Crystal	Symmetry	System	Theory	Result
Mg2HfGeO6	No. 146	(0001) plane strained biaxially by +1.5%	PBE	lattice constant a 5.274 Å; lattice constant c 13.87 Å; density 5.900 g/cm³; mean distance to the nearest neighbour 1.995 Å; shortest distance from Hf to its first shell of neighbours 2.054 Å; longest distance from Hf to its first shell of neighbours 2.185 Å
tantalum vanadium molybdenum oxide (TaVMoO8)	No. 8	-	PBEsol	shortest distance from Ta to its first shell of neighbours 1.862 Å; longest distance from Ta to its first shell of neighbours 2.088 Å
ZrTiSiGe	Pmm2	-	r²SCAN	density of states within about 0.2 eV of the Fermi level 0.428 states/eV per atom
platinum nickel silicide (PtNi3Si4)	No. 6	ε_[010] = -1.5%, uniaxial	CHGNet 0.3.0 (machine-learned potential)	energy relative to the unstrained cell 0.452 meV/atom; uniaxial stress, positive in tension -0.781 GPa
rubidium potassium copper oxide (RbKCu2O4)	No. 38	(001) plane strained biaxially by -0.8%	PBEsol	energy relative to the unstrained cell 0.864 meV/atom; mean in-plane stress, positive in tension -0.786 GPa
Mg2PBr	No. 156	-	r²SCAN	computed band gap 2.38 eV
ZrTiGeSi3	No. 5	(001) plane strained biaxially by -3%	PBE	lattice constant a 4.877 Å; lattice constant b 8.340 Å; lattice constant c 5.084 Å; density 5.407 g/cm³; mean distance to the nearest neighbour 2.624 Å; shortest distance from Ti to its first shell of neighbours 2.650 Å
MgO	Fm-3m	+2% uniaxial strain along [111]	PBEsol	hole mass (harmonic mean over directions) 0.848 m_e; energy relative to the unstrained cell 3.706 meV/atom; uniaxial stress, positive in tension 6.697 GPa